Calculated properties

Within r2SCAN, cubic Sc$_{4}$AgGa$_{12}$ (Im$\bar{3}$m, no. 229) is found to have a shortest Ag–Ga bond length of 2.55 angstrom, a distance between nearest gallium atoms of 2.67 angstrom and a shortest Sc–Ga bond length of 2.97 angstrom.
monoclinic Na$_{2}$Li$_{2}$NiTeO$_{6}$ (C2, no. 5) was studied in r²SCAN+U, where its shortest Te–O bond length equals 1.94 angstrom, its shortest Li–O bond length equals 1.98 angstrom, its shortest Ni–O bond length equals 2.07 angstrom and its shortest Na–O bond length equals 2.26 angstrom.
Tin-119 Mössbauer spectra of tetragonal LaPt$_{2}$SnSb (P4/nmm, no. 129) was studied in r2SCAN, where its isomeric shift of Sn referred to CaSnO$_{3}$ or SnO$_{2}$ equals 1.62 mm/s, its quadrupole splitting ΔE$_{Q}$ of Sn equals 0.80 mm/s, its electric field gradient V$_{zz}$ at Sn equals -9.66 ×10²¹ V/m² and its asymmetry parameter η of the Sn EFG tensor equals 0.00.
Within r²SCAN+U, rhombohedral Sr$_{3}$CoScO$_{6}$ (R$\bar{3}$c, no. 167) is found to have a Pugh's ductility index (B/G) of 1.63, a speed of sound (longitudinal) of 6.65 km s⁻¹, a transverse sound velocity of 3.86 km s⁻¹, a mean sound velocity v$_{m}$ of 4.28 km s⁻¹, a Debye temperature T$_{D}$ of 542 K and a κ$_{ph}$,min of 1.4 W m-1 K-1.
cubic Tl$_{2}$Pt$_{2}$O$_{7}$ (Fd$\bar{3}$m, no. 227) was studied in r2SCAN, where its conduction-band effective mass equals 0.50 m0.
Within HSE06, monoclinic Ba$_{2}$AmMoO$_{6}$ (C2/m, no. 12) is found to have a calculated min. direct gap of 1.26 eV.
Within r2SCAN, Ta6CrGa2 (P-62m) is found to have a mean ε2 over 800–2500 nm (interband only, no Drude term) of 35.
Within r²SCAN+rVV10 shifted to the HSE06 gap, C16H12N2NiO5 (P-1) is found to have a n(0) of 1.78, an electronic part of the relative permittivity (ε$_{el}$) of 3.18, an optical constant n at 589 nm of 1.84, a Δn (long-wavelength limit) of 0.359, a 589 nm birefringence of 0.413 and an Abbe's number of 20.
monoclinic ZnAl$_{2}$VO$_{6}$ (C2/c, no. 15) was studied in r²SCAN+U, where its conduction-band effective mass equals 5.10 m0.
Within r2SCAN, tetragonal Mg$_{2}$NiIr$_{3}$Sn$_{4}$ (P$\bar{4}$m2, no. 115) is found to have a calculated band gap of 0.00 eV.
hexagonal SrAgGa (P$\bar{6}$m2, no. 187) was studied in r2SCAN, where its average atomic basin volume of strontium from Bader analysis equals 20.1 Å^3, its average atomic basin volume of silver from Bader analysis equals 29.5 Å^3 and its average atomic basin volume of gallium from Bader analysis equals 27.7 Å^3.
rhombohedral Y$_{2}$Sc (R3m, no. 160) was studied in r2SCAN, where its electric field gradient V$_{zz}$ at Sc equals 0.31 ×10²¹ V/m², its asymmetry parameter η of the Sc EFG tensor equals 0.00, its Sc quadrupolar coupling constant C$_{Q}$ (absolute value) equals 1.66 MHz and its highest Sc NQR frequency equals 0.356 MHz.
V3Fe5 (Cmmm) was studied in r2SCAN, where its unscreened Drude plasma frequency ħω_p equals 4.43 eV, its minimum unscreened plasma energy over polarizations equals 4.02 eV, its lowest volume plasmon energy E$_{p}$ equals 7.10 eV, its solar energy absorption of an opaque layer equals 42 %, its visible light transmission (VLT) through a 10 nm film equals 20 % and its spectral extent of optical hyperbolicity equals 0.00 eV.
Within r2SCAN, hexagonal Nb$_{2}$Cu$_{3}$Al (P6$_{3}$/mmc, no. 194) is found to have a magnetization of 0.24 T and a spin polarization at E$_{F}$ of -53 %.
hexagonal Ti$_{4}$ZnC$_{2}$Sb (P$\bar{6}$m2, no. 187) was studied in r2SCAN, where its spectral extent of optical hyperbolicity equals 0.00 eV and its mean ε2 over 800–2500 nm (interband only, no Drude term) equals 46.
AgSnTeSe4 (Imma) was studied in HSE06, where its bandgap calculated with spin–orbit coupling (SOC) equals 0.00 eV.
tetragonal CaRh$_{4}$Si$_{3}$ (P4/mmm, no. 123) was studied in r2SCAN, where its electronic density of states at the Fermi level N(E$_{F}$) equals 0.34 per eV per atom.
rhombohedral PbEuBr$_{4}$ (R$\bar{3}$m, no. 166) was studied in r²SCAN+rVV10, where its electric field gradient V$_{zz}$ at Eu equals 4.80 ×10²¹ V/m², its asymmetry parameter η of the Eu EFG tensor equals 0.00, its Eu quadrupolar coupling constant C$_{Q}$ (absolute value) equals 105 MHz and its highest Eu NQR frequency equals 31.4 MHz.
monoclinic Sc$_{4}$Ni$_{2}$Sn$_{5}$ (P2/m, no. 10) was studied in r2SCAN, where its DOS(E$_{F}$) (with SOC) equals 0.51 per eV per atom.
Within r²SCAN+rVV10, orthorhombic trithallium lead pentabromide is found to have an n-type DOS effective mass of 1.8 m0, an effective DOS N$_{c}$ (T = 300 K) of 6.3e+19 cm⁻³, an energy offset of the second conduction band from the first of 0.00 eV, a m$_{h}$ of 2.1 m0, a valence-band density-of-states effective mass of 4.9 m0 and a VB effective density of states at room temperature of 2.7e+20 cm⁻³.
tetragonal Ca$_{2}$Pd$_{3}$InGe$_{4}$ (P$\bar{4}$m2, no. 115) was studied in r2SCAN, where its atomic volume equals 19.7 Å3/atom.
LaPd6Ge4 (P-6m2) was studied in r2SCAN, where its compression modulus equals 146 GPa.
Within r²SCAN+rVV10, monoclinic BaSn$_{2}$S$_{3}$ (Pm, no. 6) is found to have an n-type DOS effective mass of 0.49 m0, an effective DOS N$_{c}$ (T = 300 K) of 8.5e+18 cm⁻³, an energy offset of the second conduction band from the first of 0.23 eV, a m$_{h}$ of 0.55 m0, a valence-band density-of-states effective mass of 0.56 m0 and a VB effective density of states at room temperature of 1.1e+19 cm⁻³.
monoclinic CsInP (C2/m, no. 12) was studied in r²SCAN+rVV10, where its electron effective mass m$_{e}$* along the b direction equals 0.19 m0, its effective electron mass at 9° to the [10$\bar{1}$] direction equals 0.44 m0 and its effective electron mass at 10° to the [101] direction equals 3.4 m0.